| Formula | Symmetry | System | Method | Remark | Result |
|---|---|---|---|---|---|
| Au3In4Bi3 | P3m1 | (11-20) surface, 6.7 Å film | r²SCAN+SOC | doubtful | D(E) averaged from about 0.2 eV below to about 0.2 eV above E_F 0.302 states/eV per atom |
| monoclinic In4TeSe2S | Pm, no. 6 | - | PET-OMAD-S+D3(BJ) (machine-learned potential) | - | enthalpy of formation -0.40 eV per atom |